dimerized Si(100)-(2×1) with one terminal Si-Cl bond per dimer atom, etch step (*Si)2(*SiCl)Si• + SF6(g) → (*Si)2(*SiCl)SiF + SF5(g) (the dangling bond taking F from SF6), in-plane cell area of 1.18 nm² by transition-state theory on HSE06-D3(BJ)//r2SCAN+rVV10 with a ωB97M-V cluster correction (remark: r2SCAN+rVV10 missed its lab check on barriers; semilocal DFT tends to lower or remove radicals' barriers) → log10 of the rate of passage through the TS in s⁻¹ per free site from the gas-phase reactant at 1 Torr and 25 °C -6.0, log10 of the rate of passage through the TS in s⁻¹ per free site from the gas-phase reactant at 1 Torr and 250 °C -1.8, log10 of the rate of passage through the TS in s⁻¹ per free site from the gas-phase reactant at 1 Torr and 600 °C 0.6, log10 of the rate constant in s⁻¹ for reaction from the adsorbed state at 25 °C 1.4, log10 of the rate constant in s⁻¹ for reaction from the adsorbed state at 250 °C 6.6